Calculated properties

Q: What does G0W0@ωB97X-D3(BJ)//ωB97X-D3(BJ) give for gaseous SiF2(NHtBu) (name: (tert-butylamido)difluorosilicon) (remark: not checked against measurements)?
A: The binding energy of occupied level 25 (counted from the highest, with levels of like energy grouped) is 24.8 eV, the binding energy of occupied level 26 (counted from the highest, with levels of like energy grouped) is 28.1 eV, the binding energy of occupied level 27 (counted from the highest, with levels of like energy grouped) is 36.9 eV and the binding energy of occupied level 28 (counted from the highest, with levels of like energy grouped) is 37.4 eV.

Q: What does G0W0@ωB97X-D3(BJ)//ωB97X-D3(BJ) give for gaseous SiH(NHtBu)2 (name: bis(tert-butylamido)hydridosilicon) (remark: not checked against measurements)?
A: The binding energy of occupied level 25 (counted from the highest, with levels of like energy grouped) is 27.4 eV.

Task: estimate the G0W0@ωB97X-D3(BJ)//ωB97X-D3(BJ) result for gaseous Rh(EtCp)(cod) (name: (1,5-cyclooctadiene)(ethylcyclopentadienyl)rhodium) (remark: not checked against measurements).
Answer: binding energy of occupied level 25 (counted from the highest, with levels of like energy grouped) 20.3 eV, binding energy of occupied level 26 (counted from the highest, with levels of like energy grouped) 21.0 eV, binding energy of occupied level 27 (counted from the highest, with levels of like energy grouped) 21.9 eV, binding energy of occupied level 28 (counted from the highest, with levels of like energy grouped) 22.2 eV, binding energy of occupied level 29 (counted from the highest, with levels of like energy grouped) 23.9 eV and binding energy of occupied level 30 (counted from the highest, with levels of like energy grouped) 24.5 eV

Task: estimate the G0W0@ωB97X-D3(BJ)//ωB97X-D3(BJ) result for gaseous Ga(acac)2 (name: bis(acetylacetonato)gallium) (remark: not checked against measurements).
Answer: binding energy of occupied level 25 (counted from the highest, with levels of like energy grouped) 15.3 eV, binding energy of occupied level 26 (counted from the highest, with levels of like energy grouped) 15.6 eV, binding energy of occupied level 27 (counted from the highest, with levels of like energy grouped) 15.7 eV, binding energy of occupied level 28 (counted from the highest, with levels of like energy grouped) 16.1 eV, binding energy of occupied level 29 (counted from the highest, with levels of like energy grouped) 16.9 eV and binding energy of occupied level 30 (counted from the highest, with levels of like energy grouped) 17.1 eV

Q: What does G0W0@ωB97X-D3(BJ)//ωB97X-D3(BJ) give for gaseous Ru(MeCp)(dmpd) (name: (2,4-dimethylpentadienyl)(methylcyclopentadienyl)ruthenium) (remark: not checked against measurements)?
A: The binding energy of occupied level 25 (counted from the highest, with levels of like energy grouped) is 22.3 eV, the binding energy of occupied level 26 (counted from the highest, with levels of like energy grouped) is 22.3 eV, the binding energy of occupied level 27 (counted from the highest, with levels of like energy grouped) is 23.8 eV, the binding energy of occupied level 28 (counted from the highest, with levels of like energy grouped) is 24.4 eV, the binding energy of occupied level 29 (counted from the highest, with levels of like energy grouped) is 25.7 eV and the binding energy of occupied level 30 (counted from the highest, with levels of like energy grouped) is 26.8 eV.

Task: estimate the G0W0@ωB97X-D3(BJ)//ωB97X-D3(BJ) result for gaseous Co(CO)(NO)(SMe2) (name: carbonyl(dimethyl sulfide)(nitrosyl)cobalt) (remark: not checked against measurements; spin-contaminated).
Answer: binding energy of occupied level 25 (counted from the highest, with levels of like energy grouped) 16.2 eV, binding energy of occupied level 26 (counted from the highest, with levels of like energy grouped) 16.3 eV, binding energy of occupied level 27 (counted from the highest, with levels of like energy grouped) 16.4 eV, binding energy of occupied level 28 (counted from the highest, with levels of like energy grouped) 18.6 eV, binding energy of occupied level 29 (counted from the highest, with levels of like energy grouped) 19.7 eV and binding energy of occupied level 30 (counted from the highest, with levels of like energy grouped) 20.6 eV

Task: estimate the G0W0@ωB97X-D3(BJ)//ωB97X-D3(BJ) result for gaseous Rh(hfac) (name: (hexafluoroacetylacetonato)rhodium) (remark: not checked against measurements; a ground state's spin is unsure).
Answer: binding energy of occupied level 25 (counted from the highest, with levels of like energy grouped) 20.8 eV, binding energy of occupied level 26 (counted from the highest, with levels of like energy grouped) 21.9 eV, binding energy of occupied level 27 (counted from the highest, with levels of like energy grouped) 23.6 eV, binding energy of occupied level 28 (counted from the highest, with levels of like energy grouped) 24.5 eV, binding energy of occupied level 29 (counted from the highest, with levels of like energy grouped) 25.4 eV and binding energy of occupied level 30 (counted from the highest, with levels of like energy grouped) 32.5 eV

Q: What does G0W0@ωB97X-D3(BJ)//ωB97X-D3(BJ) give for gaseous dmamp (name: 1-dimethylamino-2-methyl-2-propoxyl radical) (remark: not checked against measurements)?
A: The binding energy of occupied level 25 (counted from the highest, with levels of like energy grouped) is 24.4 eV, the binding energy of occupied level 26 (counted from the highest, with levels of like energy grouped) is 28.7 eV, the binding energy of occupied level 27 (counted from the highest, with levels of like energy grouped) is 29.7 eV and the binding energy of occupied level 28 (counted from the highest, with levels of like energy grouped) is 30.8 eV.

Task: estimate the G0W0@ωB97X-D3(BJ)//ωB97X-D3(BJ) result for gaseous SnCl2(NMe2) (name: dichloro(dimethylamido)tin) (remark: not checked against measurements).
Answer: binding energy of occupied level 25 (counted from the highest, with levels of like energy grouped) 23.9 eV, binding energy of occupied level 26 (counted from the highest, with levels of like energy grouped) 29.0 eV and binding energy of occupied level 27 (counted from the highest, with levels of like energy grouped) 30.0 eV

Task: estimate the G0W0@ωB97X-D3(BJ)//ωB97X-D3(BJ) result for gaseous MnCp(CO)(SMe2) (name: carbonyl(cyclopentadienyl)(dimethyl sulfide)manganese) (remark: not checked against measurements).
Answer: binding energy of occupied level 25 (counted from the highest, with levels of like energy grouped) 20.3 eV, binding energy of occupied level 26 (counted from the highest, with levels of like energy grouped) 22.2 eV, binding energy of occupied level 27 (counted from the highest, with levels of like energy grouped) 23.4 eV, binding energy of occupied level 28 (counted from the highest, with levels of like energy grouped) 25.7 eV, binding energy of occupied level 29 (counted from the highest, with levels of like energy grouped) 26.6 eV and binding energy of occupied level 30 (counted from the highest, with levels of like energy grouped) 32.5 eV